First-principles data

crystal, symmetry, system, method, remark, result
intermetallic Sr3Ir2Ga4, No. 12, -, DFT-HSE06, -, DOS within ~0.2 eV of E_F 0.480 states/eV per atom
K5AuCl4, C2/m, "Sr substituting for K (next to 6 Cl), 1 in 25", DFT-r2SCAN, -, computed largest spacing between adjacent energy levels near the Fermi level 3.544 eV; computed E_gap (HOMO-LUMO) 0.000 eV
intermetallic Ti4CoAl3, No. 8, -, optB86b-vdW, -, DOS within ~0.4 eV of E_F 0.957 states/eV per atom
half-Heusler SnPtMg, -, "neutral missing Sn atom, 24-atom cell, μ_i = μ_i(pure element)", LAK, doubtful, ΔE_f 2.1 eV
HgZn3Ba8As2P6, No. 1, -, SevenNet-0 (machine-learned potential), -, bulk modulus B_0 31 GPa
chalcopyrite AgAlSe2, I-42d, "Li substituting for Ag, 1 in 8", DFT-r2SCAN, -, energy of substitution -2.2 eV
YAsO, No. 44, "(100) slab, film thickness 7.8 Å", DFT-PBEsol, -, surface energy γ 0.9 J m⁻²
intermetallic MoPt4Ni3, No. 12, "Co incorporated on the Ni sublattice (next to 4 Mo and 8 Pt), site fraction 1/12", DFT-r2SCAN, -, "unit-cell parameter a 5.415 angstrom; lattice constant b 5.416 angstrom; lattice parameter c 7.940 angstrom; doped-site bond distance d_avg, averaged over the 12 nearest neighbours 2.690 angstrom; ΔV/V (per-atom volumes) 0.129 %"
intermetallic HfPd4Al3, No. 166, "(11-20) slab, film thickness 4.4 Å", DFT-r2SCAN, -, surface energy γ 1.4 J m⁻²
L10 CuAu, -, "Cr incorporated on the Cu sublattice, site fraction 1/16", DFT-r2SCAN, -, DOS within ~0.4 eV of E_F 0.303 states/eV per atom; spin polarization near E_F 1.68 %; M_tot per cell 4.055 Bohr magnetons; maximum site-projected spin moment 3.784 Bohr magnetons
zinc-blende InSb, F-43m, "Mo substituting for In, 1 in 16", mBEEF, -, M_tot per cell 1.074 Bohr magnetons; maximum site-projected spin moment 0.915 Bohr magnetons
Li2TaO3, C2/m, "neutral Li vacancy (site 3 of 3), 36-atom cell", DFT-HSE06, -, computed largest spacing between adjacent energy levels near the Fermi level 2.857 eV; computed E_gap (HOMO-LUMO) 0.175 eV; M_tot per cell 1 Bohr magnetons; maximum site-projected spin moment 0.178 Bohr magnetons
ZrPd2Ag, P4/mmm, "(110) surface, 9.7 Å film", vdW-DF-cx, -, vacuum work function 4.1 eV
LaPdGa2Si (lanthanum palladium gallium silicide), No. 44, "(100) slab, film thickness 4.2 Å", DFT-HSE06, -, vacuum work function 3.9 eV
intermetallic MoPt5Cu4, No. 123, -, MACE-MPA-0 (machine-learned potential), -, volume per atom 14 Å3/atom
Pb2AuI7 (lead gold iodide), No. 2, "neutral missing I atom (site 4 of 4), cell size N_atoms = 30", SOGGA, -, computed largest spacing between adjacent energy levels near the Fermi level 0.988 eV; computed E_gap (HOMO-LUMO) 0.000 eV
TaNb2WS8, P-6m2, -, GFN1-xTB (tight binding), -, DOS within ~0.4 eV of E_F 0.678 states/eV per atom
BaPb2Sc4O9 (barium lead scandium oxide), No. 166, -, DFT-r2SCAN, -, conduction-band effective mass 0.37 mₑ
Ca2PbBr6 (calcium lead bromide), -, two-dimensional crystal, DFT-r2SCAN, -, electron affinity χ 3.3 eV
InCrS3 (indium chromium sulfide), No. 36, "two-dimensional crystal, 1 layer thick", r²SCAN+rVV10, -, ⟨d_NN⟩ 2.431 angstrom; z_max − z_min of the atomic positions 6.532 angstrom; unit-cell parameter a 3.722 angstrom; lattice constant b 6.159 angstrom
Ag4Mn3Te8 (silver manganese telluride), No. 166, "Al incorporated on the Mn sublattice, site fraction 1/6", DFT-r2SCAN, -, energy of substitution -0.1 eV
BiSAt, No. 11, "Te incorporated on the At sublattice, site fraction 1/8", DFT (LDA), doubtful, M_tot per cell 0.001 Bohr magnetons; maximum site-projected spin moment 0.000 Bohr magnetons
HfNb2Si2, -, "(100) film, about 10 Å thick (on the ordered crystal's own axes)", DFT-r2SCAN, -, vacuum work function 4.1 eV
intermetallic MnPtCuAl, No. 216, "(110) slab, film thickness 8.5 Å", DFT-HSE06, -, DOS within ~0.2 eV of E_F 0.338 states/eV per atom; spin polarization near E_F -2.24 %; maximum site-projected spin moment 4.438 Bohr magnetons